[hybrid DFT (HSE06)] tetragonal ScHfTaO6 (space group P42nm, tetragonal): theoretical minimum direct energy gap = 5.23 eV, density = 7.65 g/cc, energy above the convex hull of competing phases = 25 meV atom⁻¹
[DFT (r2SCAN)] tetragonal Be7C2N2(100) surface (space group P-4m2, tetragonal) (remark: may be polar): surface energy = 1.95 J/m²
[r2SCAN, against HSE06's band edges] monoclinic RbTlTi2O5 (space group Cm, monoclinic), Al atom occupying a Ti lattice site: acceptor ionization energy = 1.28 eV, deepest defect level measured from the nearest band edge = 1.28 eV
[hybrid DFT (HSE06)] orthorhombic lead zirconate: theoretical minimum direct energy gap = 3.86 eV
[DFT (r2SCAN)] GeO2 (space group Pm): density = 5.61 g/cc, crystal binding energy relative to isolated atoms = 4.93 eV per atom [experiment: GeO2 (rutile, P42/mnm): cohesive energy 340.9 kcal/mol; GeO2 (α): density 6.239 g/cm³]
[DFT (r2SCAN)] trigonal Ca23HgSb8(BO3)8(01-11) surface (space group P3, trigonal): surface energy = 0.92 J/m²
[DFT (r2SCAN)] orthorhombic MoGeSi (space group Pnma, orthorhombic): compression modulus = 188 GPa
[hybrid DFT (HSE06)] triclinic BaCuAl3N4 (space group P-1, triclinic): theoretical E_gap = 2.86 eV
[hybrid DFT (HSE06)] tetragonal MgCdTe2 (space group I-42d, tetragonal): theoretical E_gap = 2.45 eV
[r2SCAN+rVV10] rhombohedral InSbF6 (space group R-3, rhombohedral): E_f = -2.57 eV per atom
[a learned potential, on slabs that it relaxed and DFT didn't] orthorhombic CsCa3Nb4O13 (space group Pmc21, orthorhombic): area-weighted surface energy of the Wulff shape (MLIP-relaxed slabs, no DFT relaxation) = 0.71 J/m², surface area share of the dominant form in the equilibrium morphology (slabs relaxed by ML potential, not DFT) = 61 %, flatness of the Wulff polyhedron based on surface slabs relaxed only with a machine-learned force field = 2.92, equilibrium crystal shape (ECS) elongation from MLFF-relaxed slabs without DFT relaxation = 1.03, Wulff shape sphericity (MLIP-relaxed slabs, no DFT relaxation) = 0.74
[DFT (r2SCAN)] Pd2Cu10AgAu11 (space group P4mm), (103) surface: surface energy = 1.16 J/m²
[r2SCANh] zinc-blende cadmium telluride: E_f = -0.62 eV per atom [experiment: formation enthalpy -100.8 kJ/mol, or -0.5224 eV/atom (zincblende, 300 K)]
[DFT (r2SCAN)] rhombohedral Mg3HgB6O13 (space group R3m, rhombohedral): G = 81 GPa, elastic modulus = 211 GPa
[DFT (r2SCAN)] tetragonal Pd3Te (space group I4/mmm, tetragonal): G = 24 GPa, elastic modulus = 61 GPa
[hybrid DFT (HSE06)] orthorhombic Ba4Sn3O10 (space group Cmce, orthorhombic): theoretical minimum direct energy gap = 4.69 eV, theoretical band gap including spin-orbit coupling = 4.66 eV
[PBE0] tetragonal barium carbide (space group I4/mmm, tetragonal): magnetization M = 0.00 μ_B/atom
[DFT (r2SCAN)] Li7BiSe2 (space group P63/mmc): atomic volume = 19.4 Å^3/atom
[r2SCAN+rVV10] Bi2Sn2Se5 (space group P21/m): atomic volume = 28.0 Å^3/atom
[DFT-PBEsol] rhombohedral CsMg2Cu3P2 (space group R-3m, rhombohedral): compression modulus = 37 GPa
[DFT (LDA)] ErNiAl4Ge2 (space group R-3m): E_f = -0.53 eV per atom
[DFT (r2SCAN)] hexagonal Ag3Mg2AsO6 (space group P63/mcm, hexagonal): G = 46 GPa, elastic modulus = 125 GPa
[DFT (r2SCAN)] trigonal Pr2Ti3O9 (space group P-3c1, trigonal): G = 98 GPa, elastic modulus = 251 GPa
[r2SCAN+rVV10] tetragonal Ca3Ni2Ge2Se3 (space group I4/mmm, tetragonal): compression modulus = 59 GPa